Computed values

Crystal & Symmetry & Case & Theory & Result \\
\hline
yttrium zirconium manganese germanide (YZrMn4Ge4) & P4/mmm, No. 123 & (103) facet & DFT (r2SCAN) & workfunction 4.04 eV \\
ScSiI & P-3m1, No. 164 & (0001) facet & r2SCAN+rVV10 & surface energy per unit area 0.13 J m-2 \\